PBEsol+DMFT run on V4CP2N (P-3m1), S on the N site (S_{N}), substituted fraction x = 1/4 finished: largest long-lived d-shell local moment in the paramagnetic state = 0.320 Bohr magnetons, largest instantaneous d-shell moment m_inst = 1.851 Bohr magnetons